Computed values

interstitial-type H defect near the boundary of non-crystalline La2O3 on non-crystalline SiO2 (1.8 Å inside a-La2O3 from interface 2, coordinated by 1 O (q = +1) or 3 La (q = -1)) was studied in r²SCAN (remark: one site in one model; a metastable level in HSE06; includes a wider rearrangement of the stack; the H stays a proton, with its electrons on the stack's own atoms; not converged with the cell's size; the same calculation in HSE06 missed its lab check), where its defect level (+1/0) above EV of a-La2O3 equals 3.37 eV.